First-principles data

We ran DFT-r2SCAN on Ta6CN (No. 163) and found that its formation energy per atom is -0.55 eV/atom.
We ran HSEsol on SbAs3Te6 (No. 8) and found that its cell volume per atom is 29.3 Å³/atom.
We ran DFT-r2SCAN on a K3V3O8(01-11) slab (No. 164) and found that its surface energy per unit area is 0.55 J/m^2.
We ran AMSET without the carriers' screening of phonons (r²SCAN's bands fitted to HSE06's, with spin-orbit coupling) on Mg2In2Se5 (No. 164) and found that its μe (AMSET, 600 K) is 77 cm2/V·s, its AMSET power factor at 600 K and optimal electron doping is 2.6 μW/(cm K²), its AMSET-predicted Seebeck coefficient α at 600 K for 10¹⁹ cm⁻³ electron doping is -161 μV K⁻¹, its ZT at optimal n-type doping (T = 600 K, assumed κL) is 0.14, its AMSET electron mobility along the second-best axis at 600 K is 82 cm2/V·s and its 1/τ_POP (electrons, pure crystal, 600 K) is 130.1 per ps.